DFT results

YHfNbO6 [P2/c]; r2SCAN; density: 7.09 g/cm³; energy above competing phases: 35 meV/atom; cohesive energy: 7.31 eV/atom
BeZnP$_{4}$ [P2$_{1}$/c, no. 14]; r2SCAN; density: 3.08 g/cm³; energy above competing phases: -12 meV/atom; cohesive energy: 3.51 eV/atom
CuAl$_{3}$PN$_{5}$ [P2$_{1}$, no. 4]; r2SCAN; density: 4.05 g/cm³; energy above competing phases: 16 meV/atom; cohesive energy: 5.32 eV/atom
LuTh$_{2}$SiC [Cmcm, no. 63]; r2SCAN; density: 9.97 g/cm³; energy above competing phases: 68 meV/atom; cohesive energy: 6.21 eV/atom; states at Fermi level: 0.78 per eV per atom
Zr$_{6}$In$_{4}$C$_{3}$H$_{2}$ [P3m1, no. 156]; r2SCAN; density: 6.79 g/cm³; cohesive energy: 5.47 eV/atom; states at Fermi level: 0.39 per eV per atom
NiTi(PO$_{4}$)$_{2}$ [R3, no. 146]; r2SCAN+U; density: 3.44 g/cm³; energy above competing phases: 23 meV/atom
In$_{2}$Se$_{5}$ [Cc, no. 9]; r2SCAN+rVV10; density: 5.35 g/cm³; energy above competing phases: 19 meV/atom; cohesive energy: 3.15 eV/atom
Ca$_{2}$ScO$_{3}$ [I4/mmm, no. 139]; r2SCAN; density: 3.77 g/cm³; energy above competing phases: 98 meV/atom; cohesive energy: 5.91 eV/atom; states at Fermi level: 0.24 per eV per atom